Formula, Space group, System, Method, Remark, Result
Sc3BN, Cmcm, -, DFT-r2SCAN, the magnetic order is undecided, maximum local magnetic moment 0.17 μ_B; magnetisation μ0M 0.06 T; unsigned degree of spin polarisation at EF 15 %; energy change from FM to the most stable non-FM ordering 0.0 meV per magnetic atom
PtS2, R-3m, -, "HSE06+D3, of the electrons alone, at long wavelengths", -, optical birefringence 1.149; refractive index 3.289
ordered Mg0.2Cd0.8Cu, P4/m, -, DFT-r2SCAN, -, photon-energy span of the hyperbolic band 0.00 eV; CIELAB chroma C*ab 12; CIE L* 77; a* 11; b* -5; plasma energy (minimum over polarisation directions) 7.93 eV
Ge4Te3Se, P63mc, -, r²SCAN+rVV10, -, "BTE-calculated LTC along the a axis at 300 K using r2SCAN 4.62 W/(m K); component of the lattice thermal conductivity tensor along b at 300 K (DFT-r2SCAN, BTE) 4.62 W/(m K); κph ∥ c (300 K, BTE, r2SCAN) 0.82 W/(m K); mean free path above which phonons carry half of the heat at 300 K (Boltzmann transport, r²SCAN) 47.3 nm; r2SCAN-BTE orientationally averaged lattice thermal conductivity at 300 K in the isotopically pure limit 3.40 W/(m K); r2SCAN BTE 4ph share of heat-carrying phonon scattering at T = 300 K 5.9 %"
K3NiH4Br, P4/nmm, temperature: 300, DFT-r2SCAN, -, "κph ∥ c (300 K, BTE, r2SCAN) 0.97 W/(m K)"
B12Th, Fm-3m, (331) surface plane, DFT-r2SCAN, -, surface energy γ 2.80 J/m^2
Be2Te3Zn, Imm2, -, DFT-r2SCAN, -, crystal density 5.27 g/cm^3; energy relative to competing phases 11 meV/atom; cohesive energy Ec 3.14 eV atom⁻¹
Co16Lu5Zr3, P-4m2, -, DFT-r2SCAN, -, total magnetic moment per atom 0.70 Bohr magnetons per atom
Tl2Zn3Te4, C2/c, temperature: 300, DFT-HSE06, -, "maximum directional lattice thermal conductivity κ_lat at T = 300 K (BTE with HSE06 force constants) 0.52 W/(m K); isotopically pure mean κL at 300 K (HSE06, BTE) 0.47 W/(m K); τ_4ph⁻¹/τ_tot⁻¹ for heat-carrying phonons at T = 300 K (HSE06, Boltzmann equation) 19.9 %; Λ50 at 300 K (phonon BTE, HSE06) 23.0 nm; BTE-calculated a-axis lattice thermal conductivity κL at T = 300 K at the HSE06 level 0.44 W/(m K); lattice thermal conductivity κb at 300 K from HSE06 BTE calculations 0.43 W/(m K)"
B1 ScSe, -, nonmagnetic calculation, DFT-r2SCAN, -, crystal density 5.06 g/cm^3; total DOS at the Fermi energy 0.595 per eV per atom
B6O12Te, Pnnm, (001) surface plane, DFT-r2SCAN, may be polar, surface energy γ 0.97 J/m^2
ZnAl10O16, R3m, -, DFT-HSE06, -, maximum directional lattice thermal conductivity κ_lat at T = 300 K (BTE with HSE06 force constants) 21.64 W/(m K)